First-principles data

* tetragonal Mn4AlZn3 (#139): DFT-r2SCAN density ρ 6.660 g/cc, nearest-neighbor distance averaged over all atoms 2.668 Å, unit-cell parameter a 5.493 Å, cell parameter along the c axis 7.318 Å, mean Al–neighbor distance (12 nearest neighbors) 2.694 Å, mean Zn–neighbor distance (12 nearest neighbors) 2.694 Å
* trigonal In2GaP2As (#164), (10-10) facet, 9.9 Å thick layer: DFT-HSE06 mean density of states in a window of roughly ±0.2 eV centred on E_F 0.143 states/eV per atom
* orthorhombic Sr6SiGeO2 (#31): PBE0-1/3 calculated E_g 1.75 eV
* tetragonal Ti4Co5Ag (#123): DFT-PBEsol mean density of states in a window of roughly ±0.2 eV centred on E_F 0.806 states/eV per atom, Voigt–Reuss–Hill shear modulus 56.68 GPa, Young's modulus E in the Hill approximation 154.3 GPa, elastic tensor component C11 237.6 GPa, elastic tensor component C12 191.8 GPa, elastic tensor component C13 134.7 GPa
* monoclinic MgZnSSe (#8), Cu atom occupying a Zn lattice site (Cu_Zn) (next to 1 S and 3 Se), 1 out of 8: SCAN+rVV10 (remark: doubtful: it includes the strain energy of another functional's geometry) energy of substitution 1.84 eV
* NiAs-type PdTe: DFT-HSE06 (remark: doubtful: it includes the strain energy of another functional's geometry) ΔE_f -0.47 eV atom⁻¹ [measured: formation enthalpy -9 kcal/mol (298 K)]
* monoclinic Ti6O11Cl (#8), dopants on mutually distant sites: DFT-PBEsol calculated widest band gap in the vicinity of the Fermi level 1.472 eV, calculated E_LUMO − E_HOMO 0.000 eV
* ZnTiO3 (Cmc21), (010) surface, 13.7 Å film: WC ionisation energy 5.94 eV
* HgZn5Se3Te3 (P3m1), neutral Se vacancy (site 3 of 3), 36-atom cell, from the pure elements: DFT-HSE06 energy of formation 2.15 eV
* Ga6Se5S, sheet: PBEsol+D3(BJ) (remark: doubtful) electron affinity 3.67 eV
* tetragonal Pd9Sn2Bi (#123), Al atom occupying a Sn lattice site (Al_Sn), 1 out of 4: r2SCAN+SOC (remark: doubtful: the average over energy may be far from the value at the Fermi level itself, and can even change the other way) mean density of states in a window of roughly ±0.4 eV centred on E_F 0.293 states/eV per atom
* monoclinic Sr2Ir2Sn (#15), (010) facet, 9.1 Å thick layer: PET-OMAD-S (machine-learned potential) surface energy γ 0.95 J m-2